Computed values

Within r2SCAN, the (10-10) facet of LaPd2Ga [P63/mmc] (3.8 Å slab) is found to have a surface energy of 1.42 J/m^2.
Within r2SCAN, neutral interstitial H in MoGa3 [P42/mnm] (calculated in a cell of 32 atoms) is found to have a largest displacement of a host atom of 0.316 angstrom.
Mg4In3 [P63/m] was studied in r2SCAN+SOC (remark: doubtful: it includes the strain energy of another functional's geometry), where its formation enthalpy equals -0.09 eV/atom.
Within PET-MAD-S 1.6 (machine-learned potential), Sc5Pt4Ga [P4/mmm] is found to have an isotropic shear modulus μ (Hill approximation) of 37.90 GPa, a VRH-averaged elastic modulus E of 102.1 GPa, a C11 of 143.2 GPa, a C12 of 93.82 GPa, a C13 of 98.39 GPa and a C33 of 131.7 GPa.
The (10-10) facet of TaMnGe [P-62m] (16.7 Å slab) was studied in PBEsol, where its D(E) averaged from about 0.2 eV below to about 0.2 eV above EF equals 0.756 states/eV per atom, its spin polarization near EF equals 1.44 % and its maximum site-projected spin moment equals 2.660 μ_B.
Within r2SCAN, the (100) facet of Zr2IrPtSi2 [Pmn21] (5.8 Å slab) is found to have a D(E) averaged from about 0.2 eV below to about 0.2 eV above EF of 0.758 states/eV per atom.
Within r2SCAN, SrWGaO5 [C2/c] is found to have a lattice constant a of 6.874 angstrom, a b lattice parameter of 9.150 angstrom, a c of 7.451 angstrom, a D_calc of 6.536 g cm⁻³, an average nearest-neighbor distance of 1.949 angstrom and a conventional unit-cell parameter β of 114.0 degrees.
Within HSE06, the (110) facet of NiAlGe [F-43m] (7.9 Å slab) is found to have an electron work function of 4.88 eV.
Within BEEF-vdW, the (110) surface of V5WRu4 [P4/mmm] (8.5 Å film) (remark: doubtful: it includes the strain energy of another functional's geometry) is found to have a surface energy of 2.60 J/m^2.
RuPtNi2Al4 [P4mm] was studied in SevenNet-l3i5 (machine-learned potential), where its lowest ω_opt(Γ) (< 0 if imaginary) equals 52.52 cm⁻¹.
A Nb-for-W substitution in Hf2W2C3Si [P63/mmc] (x_Nb = 25%) was studied in LDA, where its D(E) averaged from about 0.4 eV below to about 0.4 eV above EF equals 0.346 states/eV per atom.
Within PBEsol+D3(BJ), the (100) surface of MgB2S4 [I4/m] (13.5 Å film) (remark: doubtful: it includes the strain energy of another functional's geometry) is found to have a surface energy of 0.62 J/m^2.